DFT results

Formula & Functional & Remark & Result \\
\hline
junction between GaAs and Al0.8125Ga0.1875As0.8125P0.1875 (substrate: GaAs(001)) & HSE06 + SOC & - & ΔEc (Al0.8125Ga0.1875As0.8125P0.1875 relative to GaAs) 0.105 eV; ΔEv (GaAs relative to Al0.8125Ga0.1875As0.8125P0.1875) 0.538 eV; theoretical bandgap of GaAs 1.30 eV; theoretical bandgap of Al0.8125Ga0.1875As0.8125P0.1875 1.95 eV \\
junction between InP and In0.1875Al0.3125Ga0.5As (substrate: InP(110)) & HSE06 + SOC & - & ΔEc (In0.1875Al0.3125Ga0.5As relative to InP) 0.00938 eV; ΔEv (InP relative to In0.1875Al0.3125Ga0.5As) -0.365 eV; theoretical bandgap of InP 1.38 eV; theoretical bandgap of In0.1875Al0.3125Ga0.5As 1.03 eV \\
Ge/Si0.78125Ge0.21875 on Si0.03Ge0.97(001) & HSE06 + SOC & - & ΔEc (Si0.78125Ge0.21875 relative to Ge) -0.590 eV; ΔEv (Ge relative to Si0.78125Ge0.21875) 0.430 eV; theoretical bandgap of Ge 0.715 eV; theoretical bandgap of Si0.78125Ge0.21875 0.554 eV \\
Si0.75Ge0.25/Si0.9375Sn0.0625 on Si0.75Ge0.25(001) & HSE06 + SOC & - & ΔEc (Si0.9375Sn0.0625 relative to Si0.75Ge0.25) -0.0649 eV; ΔEv (Si0.75Ge0.25 relative to Si0.9375Sn0.0625) 0.0122 eV; theoretical bandgap of Si0.75Ge0.25 1.02 eV; theoretical bandgap of Si0.9375Sn0.0625 0.967 eV \\
InAs/In0.625Al0.375P0.6875Sb0.3125 on InAs(110) & HSE06 + SOC & - & ΔEc (In0.625Al0.375P0.6875Sb0.3125 relative to InAs) 0.712 eV; ΔEv (InAs relative to In0.625Al0.375P0.6875Sb0.3125) -0.129 eV; theoretical bandgap of InAs 0.300 eV; theoretical bandgap of In0.625Al0.375P0.6875Sb0.3125 0.883 eV \\
junction between Ge0.65625Si0.34375 and Ge0.34375Si0.65625 (substrate: Si0.59375Ge0.40625(110)) & HSE06 + SOC & - & ΔEc (Ge0.34375Si0.65625 relative to Ge0.65625Si0.34375) -0.119 eV; ΔEv (Ge0.65625Si0.34375 relative to Ge0.34375Si0.65625) 0.292 eV; theoretical bandgap of Ge0.65625Si0.34375 0.840 eV; theoretical bandgap of Ge0.34375Si0.65625 1.01 eV \\
junction between In0.0625Al0.6875Ga0.25As0.1875Sb0.8125 and GaSb (substrate: InAs(001)) & HSE06 + SOC & - & ΔEc (GaSb relative to In0.0625Al0.6875Ga0.25As0.1875Sb0.8125) -0.405 eV; ΔEv (In0.0625Al0.6875Ga0.25As0.1875Sb0.8125 relative to GaSb) -0.420 eV; theoretical bandgap of In0.0625Al0.6875Ga0.25As0.1875Sb0.8125 1.44 eV; theoretical bandgap of GaSb 0.610 eV \\
AlAs/AlAs0.5625P0.4375 on GaAs(001) & HSE06 + SOC & - & ΔEc (AlAs0.5625P0.4375 relative to AlAs) -0.210 eV; ΔEv (AlAs relative to AlAs0.5625P0.4375) 0.152 eV; theoretical bandgap of AlAs 1.97 eV; theoretical bandgap of AlAs0.5625P0.4375 1.91 eV \\
junction between In0.6875Al0.1875Ga0.125As0.6875P0.3125 and InP (substrate: InP(001)) & HSE06 + SOC & - & ΔEc (InP relative to In0.6875Al0.1875Ga0.125As0.6875P0.3125) 0.0563 eV; ΔEv (In0.6875Al0.1875Ga0.125As0.6875P0.3125 relative to InP) 0.233 eV; theoretical bandgap of In0.6875Al0.1875Ga0.125As0.6875P0.3125 1.09 eV; theoretical bandgap of InP 1.38 eV \\
junction between LaLuO3 and Ba0.5Sr0.5Hf0.25Ti0.75O3 (substrate: YLuO3(001)) & a dielectric-dependent hybrid + SOC & this method failed a lab check: barrier for electrons & ΔEc (Ba0.5Sr0.5Hf0.25Ti0.75O3 relative to LaLuO3) -3.34 eV \\
Si0.375Ge0.625/Si0.125Ge0.875 on Si(110) & HSE06 + SOC & - & ΔEc (Si0.125Ge0.875 relative to Si0.375Ge0.625) 0.000640 eV; ΔEv (Si0.375Ge0.625 relative to Si0.125Ge0.875) -0.248 eV; theoretical bandgap of Si0.375Ge0.625 0.575 eV; theoretical bandgap of Si0.125Ge0.875 0.328 eV \\
junction between GaP0.0625As0.9375 and In0.25Al0.75As0.3125P0.6875 (substrate: AlAs0.5625P0.4375(001)) & HSE06 + SOC & - & ΔEc (In0.25Al0.75As0.3125P0.6875 relative to GaP0.0625As0.9375) -0.114 eV; ΔEv (GaP0.0625As0.9375 relative to In0.25Al0.75As0.3125P0.6875) 0.689 eV; theoretical bandgap of GaP0.0625As0.9375 1.44 eV; theoretical bandgap of In0.25Al0.75As0.3125P0.6875 2.01 eV \\
junction between In0.3125Al0.375Ga0.3125As and InP (substrate: InP(110)) & HSE06 + SOC & - & ΔEc (InP relative to In0.3125Al0.375Ga0.3125As) -0.0402 eV; ΔEv (In0.3125Al0.375Ga0.3125As relative to InP) 0.312 eV; theoretical bandgap of In0.3125Al0.375Ga0.3125As 1.11 eV; theoretical bandgap of InP 1.38 eV \\
junction between GaAs and GaSb0.4375As0.5625 (substrate: GaAs(001)) & HSE06 + SOC & - & ΔEc (GaSb0.4375As0.5625 relative to GaAs) 0.151 eV; ΔEv (GaAs relative to GaSb0.4375As0.5625) -0.589 eV; theoretical bandgap of GaAs 1.30 eV; theoretical bandgap of GaSb0.4375As0.5625 0.866 eV \\
In0.5Ga0.5P/In0.1875Al0.25Ga0.5625As0.25P0.75 on GaAs(001) & HSE06 + SOC & - & ΔEc (In0.1875Al0.25Ga0.5625As0.25P0.75 relative to In0.5Ga0.5P) 0.0372 eV; ΔEv (In0.5Ga0.5P relative to In0.1875Al0.25Ga0.5625As0.25P0.75) -0.0617 eV; theoretical bandgap of In0.5Ga0.5P 1.94 eV; theoretical bandgap of In0.1875Al0.25Ga0.5625As0.25P0.75 1.92 eV \\
junction between β-Ga1.75Al0.25O3 and β-Ga1.75In0.25O3 (substrate: β-Ga1.75In0.25O3(−201)) & a dielectric-dependent hybrid + SOC & - & ΔEc (β-Ga1.75In0.25O3 relative to β-Ga1.75Al0.25O3) -0.139 eV; theoretical bandgap of β-Ga1.75Al0.25O3 4.97 eV; theoretical bandgap of β-Ga1.75In0.25O3 4.76 eV \\
junction between In0.25Al0.1875Ga0.5625As and GaSb0.3125P0.6875 (substrate: GaAs(001)) & HSE06 + SOC & - & ΔEc (GaSb0.3125P0.6875 relative to In0.25Al0.1875Ga0.5625As) 0.345 eV; ΔEv (In0.25Al0.1875Ga0.5625As relative to GaSb0.3125P0.6875) -0.154 eV; theoretical bandgap of In0.25Al0.1875Ga0.5625As 1.26 eV; theoretical bandgap of GaSb0.3125P0.6875 1.46 eV \\
ZnSe/Zn0.375Cd0.625S on GaAs(110) & HSE06 + SOC & - & ΔEc (Zn0.375Cd0.625S relative to ZnSe) -0.451 eV; ΔEv (ZnSe relative to Zn0.375Cd0.625S) 0.576 eV; theoretical bandgap of ZnSe 2.32 eV; theoretical bandgap of Zn0.375Cd0.625S 2.44 eV \\
junction between PbTiO3 and Sr0.5Ba0.5TiO3 (substrate: NdScO3(001)) & a dielectric-dependent hybrid + SOC & this method failed a lab check: barrier for electrons & ΔEc (Sr0.5Ba0.5TiO3 relative to PbTiO3) 0.0582 eV \\
junction between GaAs and In0.0625Al0.1875Ga0.75As0.8125Sb0.1875 (substrate: GaAs(001)) & HSE06 + SOC & - & ΔEc (In0.0625Al0.1875Ga0.75As0.8125Sb0.1875 relative to GaAs) 0.118 eV; ΔEv (GaAs relative to In0.0625Al0.1875Ga0.75As0.8125Sb0.1875) -0.230 eV; theoretical bandgap of GaAs 1.30 eV; theoretical bandgap of In0.0625Al0.1875Ga0.75As0.8125Sb0.1875 1.19 eV \\
junction between Ga0.25In0.75As and In0.3125Al0.1875Ga0.5As0.4375P0.5625 (substrate: In0.375Al0.625As(001)) & HSE06 + SOC & - & ΔEc (In0.3125Al0.1875Ga0.5As0.4375P0.5625 relative to Ga0.25In0.75As) 0.719 eV; ΔEv (Ga0.25In0.75As relative to In0.3125Al0.1875Ga0.5As0.4375P0.5625) 0.321 eV; theoretical bandgap of Ga0.25In0.75As 0.460 eV; theoretical bandgap of In0.3125Al0.1875Ga0.5As0.4375P0.5625 1.50 eV \\
junction between InAs and In0.6875Al0.3125As0.8125Sb0.1875 (substrate: InAs(001)) & HSE06 + SOC & - & ΔEc (In0.6875Al0.3125As0.8125Sb0.1875 relative to InAs) 0.409 eV; ΔEv (InAs relative to In0.6875Al0.3125As0.8125Sb0.1875) -0.0450 eV; theoretical bandgap of InAs 0.300 eV; theoretical bandgap of In0.6875Al0.3125As0.8125Sb0.1875 0.664 eV \\
MgSe/ZnTe on MgSe(001) & HSE06 + SOC & - & ΔEc (ZnTe relative to MgSe) 0.409 eV; ΔEv (MgSe relative to ZnTe) -1.91 eV; theoretical bandgap of MgSe 3.52 eV; theoretical bandgap of ZnTe 2.02 eV \\
junction between Ga0.8125Al0.1875N and In0.1875Al0.5Ga0.3125N (substrate: Ga0.8125Al0.1875N(10−10)) & HSE06 + SOC & - & ΔEc (In0.1875Al0.5Ga0.3125N relative to Ga0.8125Al0.1875N) -0.193 eV; theoretical bandgap of Ga0.8125Al0.1875N 3.62 eV; theoretical bandgap of In0.1875Al0.5Ga0.3125N 3.47 eV \\
junction between GaSb and GaSb0.5625As0.4375 (substrate: GaSb(001)) & HSE06 + SOC & - & ΔEc (GaSb0.5625As0.4375 relative to GaSb) -0.414 eV; ΔEv (GaSb relative to GaSb0.5625As0.4375) 0.0581 eV; theoretical bandgap of GaSb 0.589 eV; theoretical bandgap of GaSb0.5625As0.4375 0.234 eV \\
Si0.5625Ge0.4375/Si0.5Ge0.5 on Si(001) & HSE06 + SOC & - & ΔEc (Si0.5Ge0.5 relative to Si0.5625Ge0.4375) 0.0301 eV; ΔEv (Si0.5625Ge0.4375 relative to Si0.5Ge0.5) -0.0658 eV; theoretical bandgap of Si0.5625Ge0.4375 0.816 eV; theoretical bandgap of Si0.5Ge0.5 0.781 eV \\
junction between Si and Ge0.75Si0.25 (substrate: Si(001)) & HSE06 + SOC & - & ΔEc (Ge0.75Si0.25 relative to Si) 0.272 eV; ΔEv (Si relative to Ge0.75Si0.25) -0.787 eV; theoretical bandgap of Si 1.12 eV; theoretical bandgap of Ge0.75Si0.25 0.608 eV \\
junction between Mg0.4375Zn0.5625S and Zn0.5Cd0.125Mg0.375S0.75Se0.125Te0.125 (substrate: GaAs(001)) & HSE06 + SOC & - & ΔEc (Zn0.5Cd0.125Mg0.375S0.75Se0.125Te0.125 relative to Mg0.4375Zn0.5625S) -0.328 eV; ΔEv (Mg0.4375Zn0.5625S relative to Zn0.5Cd0.125Mg0.375S0.75Se0.125Te0.125) -0.593 eV; theoretical bandgap of Mg0.4375Zn0.5625S 3.58 eV; theoretical bandgap of Zn0.5Cd0.125Mg0.375S0.75Se0.125Te0.125 2.66 eV \\
junction between Ga0.4375Al0.5625N and GaN (substrate: GaN(0001)) & HSE06 + SOC & - & ΔEc (GaN relative to Ga0.4375Al0.5625N) -0.648 eV; theoretical bandgap of Ga0.4375Al0.5625N 4.22 eV; theoretical bandgap of GaN 3.22 eV \\
junction between Cd0.75Zn0.25Se and Zn0.3125Cd0.625Mg0.0625S0.6875Se0.3125 (substrate: InP(001)) & HSE06 + SOC & - & ΔEc (Zn0.3125Cd0.625Mg0.0625S0.6875Se0.3125 relative to Cd0.75Zn0.25Se) 0.183 eV; ΔEv (Cd0.75Zn0.25Se relative to Zn0.3125Cd0.625Mg0.0625S0.6875Se0.3125) 0.382 eV; theoretical bandgap of Cd0.75Zn0.25Se 1.51 eV; theoretical bandgap of Zn0.3125Cd0.625Mg0.0625S0.6875Se0.3125 2.07 eV \\
junction between In0.0625Al0.1875Ga0.75As0.1875Sb0.8125 and Ga0.8125Al0.1875Sb (substrate: Al0.5625Ga0.4375Sb(001)) & HSE06 + SOC & - & ΔEc (Ga0.8125Al0.1875Sb relative to In0.0625Al0.1875Ga0.75As0.1875Sb0.8125) 0.240 eV; ΔEv (In0.0625Al0.1875Ga0.75As0.1875Sb0.8125 relative to Ga0.8125Al0.1875Sb) -0.0497 eV; theoretical bandgap of In0.0625Al0.1875Ga0.75As0.1875Sb0.8125 0.554 eV; theoretical bandgap of Ga0.8125Al0.1875Sb 0.745 eV \\
junction between Cd0.4375Zn0.5625Se and Hg0.1875Zn0.25Cd0.3125Mg0.25Se (substrate: Zn0.625Cd0.375Se(001)) & HSE06 + SOC & - & ΔEc (Hg0.1875Zn0.25Cd0.3125Mg0.25Se relative to Cd0.4375Zn0.5625Se) -0.194 eV; ΔEv (Cd0.4375Zn0.5625Se relative to Hg0.1875Zn0.25Cd0.3125Mg0.25Se) 0.0124 eV; theoretical bandgap of Cd0.4375Zn0.5625Se 1.80 eV; theoretical bandgap of Hg0.1875Zn0.25Cd0.3125Mg0.25Se 1.62 eV \\